With r2SCAN, we obtain for Ca2AlVO5 [Ima2] a largest atomic moment of 1.40 μB, a magnetisation of 0.00 T and a lead of parallel spins over the best other order of -24 meV per magnetic atom.

Calculations on N4 Sc2 Zr3 [P-3m1] with r²SCAN+rVV10 (remark: the magnetic order is undecided) yield a largest atomic moment of 0.06 μB, a magnetisation of 0.04 T and a size of the spin polarisation at Fermi level of 31 %.